Computed values

formula  symmetry  case  method  remark  result  observed
cubic CoCu  Pm-3m  -  DFT (r2SCAN)  -  ρ<sub>calc</sub> 9.135 g cm⁻³; mean nearest-neighbor separation 2.436 Å; a-axis lattice constant 2.813 Å; mean Co-site bond distance (CN = 8) 2.436 Å  -
rhombohedral PdPt<sub>6</sub>  R-3m  -  DFT (r2SCAN)  -  ρ<sub>calc</sub> 19.62 g cm⁻³; mean nearest-neighbor separation 2.707 Å; a-axis lattice constant 4.437 Å; cell length c 19.02 Å; Pt-site bond distance averaged over the first neighbor shell 2.800 Å  -
monoclinic CdGeO<sub>2</sub>  Cm  -  r²SCAN+rVV10  doubtful: the cells may differ in a second way, such as a distortion that only some of them made, so their differences needn't come from the stated change  ρ<sub>calc</sub> 6.615 g cm⁻³; a-axis lattice constant 13.38 Å; b lattice parameter 3.027 Å; cell length c 5.381 Å; mean Cd-site bond distance (CN = 4) 2.339 Å  -
trigonal Cs<sub>2</sub>Li<sub>4</sub>UO<sub>6</sub>  P-3m1  -  hybrid DFT (HSE06)  -  ρ<sub>calc</sub> 5.441 g cm⁻³; mean nearest-neighbor separation 2.231 Å; a-axis lattice constant 6.175 Å; cell length c 5.800 Å; mean Cs-site bond distance (CN = 3) 2.838 Å  -
MnTiF6  P-1  -  DFT-PBEsol  -  ρ<sub>calc</sub> 3.095 g cm⁻³; mean nearest-neighbor separation 1.900 Å; a-axis lattice constant 5.425 Å; b lattice parameter 5.426 Å; cell length c 5.531 Å; mean Ti-site bond distance (CN = 6) 1.876 Å  MnTiF6 (VF3 type, R-3c): density 3.09 g/cm³ (powder, X-ray density)
trigonal Te<sub>2</sub>Se  P-3m1  -  r²SCAN+D3(BJ)  -  ρ<sub>calc</sub> 6.561 g cm⁻³; mean nearest-neighbor separation 3.046 Å; a-axis lattice constant 4.162 Å; cell length c 5.639 Å; smallest separation between any tellurium atom and another atom 3.042 Å  -
trigonal HgBe<sub>2</sub>S<sub>2</sub>Te  P3m1  -  DFT (r2SCAN)  -  ρ<sub>calc</sub> 5.513 g cm⁻³; mean nearest-neighbor separation 2.269 Å; a-axis lattice constant 3.577 Å; cell length c 22.31 Å; mean Be-site bond distance (CN = 4) 2.211 Å  -
orthorhombic MgGa<sub>2</sub>SiAs<sub>4</sub>  Ama2  -  hybrid DFT (HSE06)  -  ρ<sub>calc</sub> 4.397 g cm⁻³; mean nearest-neighbor separation 2.401 Å; a-axis lattice constant 8.003 Å; b lattice parameter 8.030 Å; cell length c 11.55 Å  -
Sr2SnBr8  C2/m  -  DFT (r2SCAN)  -  ρ<sub>calc</sub> 4.162 g cm⁻³; mean nearest-neighbor separation 2.753 Å; a-axis lattice constant 12.85 Å; b lattice parameter 9.889 Å; cell length c 6.257 Å; cell angle beta (conventional cell) 110.5 deg  -
hexagonal Y<sub>3</sub>CuAg<sub>2</sub>Mg<sub>3</sub>  P-62m  -  DFT (r2SCAN)  -  ρ<sub>calc</sub> 5.024 g cm⁻³; mean nearest-neighbor separation 2.895 Å; a-axis lattice constant 7.648 Å; cell length c 4.038 Å; mean Mg-site bond distance (CN = 6) 2.951 Å  -
BeAg2GeTe3S  P1  -  hybrid DFT (HSE06)  -  ρ<sub>calc</sub> 5.638 g cm⁻³; mean nearest-neighbor separation 2.376 Å; a-axis lattice constant 6.060 Å; b lattice parameter 6.224 Å; cell length c 6.967 Å; mean Ge-site bond distance (CN = 4) 2.521 Å  -
orthorhombic NaSbTe<sub>2</sub>  Amm2  P1-ordered, unlike-pair fraction 50%  hybrid DFT (HSE06)  -  ρ<sub>calc</sub> 5.277 g cm⁻³; mean nearest-neighbor separation 3.012 Å; a-axis lattice constant 8.961 Å; b lattice parameter 8.942 Å; cell length c 12.56 Å  NaSbTe2 (cubic, Fm-3m): density 5.24 g/cm³ (calculated from lattice parameters; quenched, metastable)
Co5Al4Ge  P4/mmm  -  DFT-PBEsol  -  ρ<sub>calc</sub> 6.943 g cm⁻³; mean nearest-neighbor separation 2.440 Å; a-axis lattice constant 2.834 Å; cell length c 14.15 Å; mean Ge-site bond distance (CN = 8) 2.428 Å  -
tetragonal Cr<sub>2</sub>Ru<sub>5</sub>Rh<sub>5</sub>  P-4m2  -  DFT (r2SCAN)  -  ρ<sub>calc</sub> 11.69 g cm⁻³; mean nearest-neighbor separation 2.615 Å; a-axis lattice constant 3.780 Å; cell length c 11.17 Å  -
BiHfCa2O6  P2_1/c  -  DFT-PBEsol  -  ρ<sub>calc</sub> 6.958 g cm⁻³; mean nearest-neighbor separation 2.142 Å; a-axis lattice constant 5.635 Å; b lattice parameter 5.873 Å; cell length c 9.886 Å; cell angle beta (conventional cell) 124.7 deg  -
PdSi3  Pmmn  -  DFT (r2SCAN)  -  ρ<sub>calc</sub> 5.336 g cm⁻³; mean nearest-neighbor separation 2.447 Å; a-axis lattice constant 2.870 Å; b lattice parameter 5.336 Å; cell length c 7.749 Å; Si-site bond distance averaged over the first neighbor shell 2.672 Å  -